{"compound": "cubic Cs16TlAg8Bi7Cl48", "space_group": "Fm-3m", "system": "(110) slab", "method": "r²SCAN", "remark": "may be polar", "surface energy [J/m²]": 0.23}
{"compound": "monoclinic LiCaLaTeO6", "space_group": "Pc", "system": "(011) slab", "method": "r²SCAN", "surface energy [J/m²]": 0.86}